Simulation summary

amorphous indium zinc oxide with an atomic In:Zn ratio of 1:1, In atom (bonded to 6 O at 2.09 to 2.59 Å), non-defective cell, melt-quench realization 5 / HSE06 on r2SCAN geometries (remark: such values missed their lab check, which had only other elements; a learned potential made the glass) / quadrupole coupling C_Q of ¹¹⁵In -250 MHz